We ran GAM on the (1 0 0) facet of SnCd2GeAs4 [I-42m] (slab thickness = 14.7 Å) (remark: doubtful: it includes the strain energy of another functional's geometry) and found that its surface energy is 0.4 J/m².

We ran DFT-HSE06 on the (010) surface of LaNi2Zn5 [Immm] (7.2 Å film) (remark: doubtful: it includes the strain energy of another functional's geometry) and found that its surface energy is 1.2 J/m².